Within r2SCAN+rVV10, Ta4PTe4 (space group Pmmn, orthorhombic) is found to have a principal component of the electric field gradient at the tantalum nucleus of -38.42 10²¹ V/m², a field-gradient asymmetry (Vxx − Vyy)/Vzz at the Ta nucleus of 0.04, a frequency of the uppermost line in the ¹⁸¹Ta NQR spectrum of 630.9 MHz and a magnitude of eQV_zz/h for ¹⁸¹Ta of 2944.7 MHz.